{"compound": "F_O in amorphous In-Ga-Zn-O (In:Ga:Zn = 3:2:1)", "system": "nearest neighbors of the original O atom: Ga (1.87 Å), Zn (2.04 Å), Zn (2.09 Å), In (2.10 Å)", "method": "HSE", "remark": "a learned potential made the glass; not checked against measurements; one site in one model; includes a lasting rearrangement of the glass", "Fermi level, counted upwards from the conduction band minimum, at which the ion takes two electrons and parts into a neutral O vacancy and a distant ion (charge +1) [eV]": 0.68}
{"compound": "amorphous InGaZnO4 with one O atom replaced by Cl", "system": "taking the place of an O originally bonded to Ga 1.93 Å, Zn 1.95 Å, Ga 1.97 Å", "method": "HSE06 (relaxed in HSE06)", "remark": "a learned potential made the glass; not checked against measurements; one site in one model", "Fermi level, counted upwards from the conduction band minimum, at which the ion takes two electrons and parts into a neutral O vacancy and a distant ion (charge +1) [eV]": 0.72}